{"compound": "InGaZnO4 in the amorphous phase", "system": "O atom (bonded to 1 In and 2 Ga at 1.81 to 2.07 Å), quenched structure 6, no defects", "method": "HSE06 on r2SCAN geometries", "remark": "such values missed their lab check; a learned potential made the glass", "quadrupole coupling C_Q of ¹⁷O [MHz]": 5.72}